First-principles data

formula & space group & system & method & remark & result \\
\hline
BiO6Pb2Ru & No. 225 & - & AM05 & - & DOS within ~0.2 eV of E_F 0.287 states/eV per atom; electron spin polarization in an energy window around E_F 34.62 %; maximum site-projected spin moment 1.341 Bohr magnetons \\
CrFe2Ni5 & No. 139 & - & LDA (VWN) & doubtful & DOS within ~0.2 eV of E_F 0.986 states/eV per atom; electron spin polarization in an energy window around E_F -59.12 %; maximum site-projected spin moment 2.410 Bohr magnetons \\
Al4PdSc5 & No. 123 & using the Sc5PdGa4 cell parameters & HSE12+SOC & doubtful & DOS within ~0.2 eV of E_F 0.249 states/eV per atom \\
N3Nb2V & No. 155 & uniaxially strained by +1.6% along [1-100] & PBEsol & - & DOS within ~0.2 eV of E_F 0.147 states/eV per atom; E_strained − E_unstrained 3.614 meV/atom; uniaxial stress (tension positive) 7.511 GPa \\
Ti3Co2Au3 & P-62m & - & SCAN & - & DOS within ~0.2 eV of E_F 0.689 states/eV per atom \\
WPd7 & I4/mmm & at 4.5 GPa & r2SCAN & - & DOS within ~0.2 eV of E_F 0.681 states/eV per atom \\
Ti2TaCu6 & P6/mmm & at 1.5 GPa & TM & - & DOS within ~0.2 eV of E_F 0.485 states/eV per atom \\
AuAg & P21/m & on the lattice of AuIn & BLYP & - & DOS within ~0.2 eV of E_F 0.289 states/eV per atom \\
Cd3SeTe2 & No. 139 & - & PBEsol & - & DOS within ~0.2 eV of E_F 0.386 states/eV per atom \\
BaK2O4Pt & No. 119 & (001)-plane biaxial strain: -2% & PBEsol & - & DOS within ~0.2 eV of E_F 1.351 states/eV per atom; E_strained − E_unstrained 8.589 meV/atom; mean in-plane normal stress in the tension-positive convention -4.245 GPa \\
LaZn3Al & I4mm & +1.6% uniaxial strain along [110] & r2SCAN & - & DOS within ~0.2 eV of E_F 0.400 states/eV per atom; E_strained − E_unstrained 1.493 meV/atom; uniaxial stress (tension positive) 1.528 GPa \\
Nb7Ni & Im-3m & - & BEEF-vdW & - & DOS within ~0.2 eV of E_F 1.015 states/eV per atom; shear modulus (VRH average) 56.99 GPa; VRH-averaged elastic modulus E 153.8 GPa; c11 267.6 GPa; c12 120.5 GPa; c44 48.02 GPa \\
CoAuSn & I4/mmm & at 3 GPa & PBEsol & - & DOS within ~0.2 eV of E_F 0.816 states/eV per atom \\
FeGa2MnNi4 & No. 123 & uniaxially strained by +2% along [001] & r2SCAN & - & DOS within ~0.2 eV of E_F 0.370 states/eV per atom; electron spin polarization in an energy window around E_F -4.31 %; maximum site-projected spin moment 3.732 Bohr magnetons; E_strained − E_unstrained 1.019 meV/atom; uniaxial stress (tension positive) 1.389 GPa \\
Ni2Pt4TaV & No. 21 & - & r2SCAN & - & DOS within ~0.2 eV of E_F 0.573 states/eV per atom; electron spin polarization in an energy window around E_F 33.12 %; maximum site-projected spin moment 1.250 Bohr magnetons \\
MoFeIr2 & P4/mmm & -1.2% uniaxial strain along [001] & HSE06 & - & DOS within ~0.2 eV of E_F 0.424 states/eV per atom; average electron speed at the Fermi level 5.004 10⁵ m/s; E_strained − E_unstrained 2.972 meV/atom; uniaxial stress (tension positive) -5.771 GPa \\